DFT results

r2SCAN+rVV10 gives the etch step (*Si)GeHCl2 → *SiH + GeCl2(g) (GeCl2 leaving) on Si(111), with one H on each top Si atom (1.15 nm² cell) an out-of-plane dipole change per cell at the transition state (relative to the surface before reaction, positive outwards) of -0.11 e Å, a Hirshfeld charge on the reacting Si atom at the transition state of 0.07 e, a Hirshfeld charge on the reacting Ge atom at the transition state of 0.22 e, a Hirshfeld charge on the reacting H atom at the transition state of -0.08 e and a dipole moment change Δμz per cell (z pointing out of the surface, after minus before the step, any volatile product removed) of 0.31 e Å. r2SCAN+rVV10 gives the etch step (*Ge)2(*GeH)SiH + H(g) → (*Ge)(*GeH)SiH2 + *Ge• (H• breaking the Si-Ge back bond, from the Si side) on Si0.5Ge0.5(100)-(2×1), with one H on each dimer atom (at a site with one Si that starts bonded to H at 1.49, Ge at 2.38, Ge at 2.39 and Ge at 2.45 Å, whose 2.39 Å bond breaks, 1.22 nm² cell) (remark: one random arrangement of the alloy) an outward dipole moment of the cell with the products adsorbed, relative to the unreacted surface of -0.04 e Å. r2SCAN+rVV10 gives the etch step (*O)3SiF + HBr(g) → (*O)2SiBrF + *OH (HBr breaking the Si-O back bond) on (101)-oriented α-cristobalite SiO2 with 4.9 single surface silanol groups per square nanometer (1.63 nm² cell) an outward dipole moment of the cell with the products adsorbed, relative to the unreacted surface of 0.00 e Å. r2SCAN+rVV10 gives the etch step (*N)2Si(OH)2 + H2O(g) → (*N)Si(OH)3 + *NH (H2O breaking the Si-N back bond, with a neighbouring group of the surface as the proton's relay; once the site has reacted with 1 H2O; the site also has a dative bond to *NH2) on β-Si3N4(0001) with 6.0 NH2 and 6.0 NH per nm² (1.50 nm² cell) (remark: other bonds change too) an outward dipole moment of the cell with the products adsorbed, relative to the unreacted surface of 0.00 e Å.